First-principles data

With DFT (r2SCAN), we obtain for an interstitial C atom at the coincidence interface formed by the Al3Sc(111) and Ru(0001) surfaces (0.87 nm² of interface per solute atom, supercell with 3:13 surface cells, rotation angle 16.1°, in-plane strains in Ru of 2.7% and 2.7%) (remark: not checked against measurements; an idealized interface, with no sites tried inside the Ru; the conductor would break within itself first) a ΔEFS of an interstitial solute, bulk Al3Sc site to Al3Sc fracture surface (negative if bound) of -0.67 eV.